Simulation summary

Crystal & Space group & System & Theory & Remark & Result \\
\hline
InGa$_{3}$VSb$_{5}$ & R3m & - & WC & - & density of states within about 0.2 eV of the Fermi level 0.291 states/eV per atom; spin polarisation near the Fermi level 78.70 %; largest spin moment on one atom 2.395 μB \\
Ga$_{3}$PAs$_{2}$ & I$\bar{4}$m2 & - & PBEsol & without LO-TO splitting & highest zone-center phonon frequency 348 cm-1 \\
ScInS2 & R-3m & - & HSE06 & - & formation energy -1.47 eV/atom \\
ZrCuIn & P6$_{3}$mc & - & LDA & - & density of states within about 0.2 eV of the Fermi level 0.306 states/eV per atom \\
Tl$_{2}$ZrF$_{6}$ & P$\bar{3}$m1 & - & HSE06+BSE & - & binding energy of the lowest direct exciton 0.810 eV; energy of the lowest bright exciton 5.418 eV; refractive index at 589 nm with excitons 1.921 \\
CaIrCu & Imma & - & PBEsol & - & volume 16.7 Å³/atom \\
HgZn$_{4}$STe$_{4}$ & R3m & uniaxial strain ∥ [1$\bar{1}$00]: +1%, transverse dimensions constant & PET-MAD-S 1.6 (machine-learned potential) & - & energy relative to the unstrained cell 0.695 meV/atom; uniaxial stress, positive in tension 0.774 GPa \\
Ca$_{2}$N$_{2}$Se & C2/c & - & PBEsol & - & density of states within about 0.4 eV of the Fermi level 0.559 states/eV per atom; shear modulus (Hill average) 16.82 GPa; Young's modulus (Hill average) 44.21 GPa; highest zone-centre vibration of the computed cell 1567 cm⁻¹; Poisson's ratio (Hill average) 0.315; longitudinal speed of sound in a polycrystal 4.238 km/s \\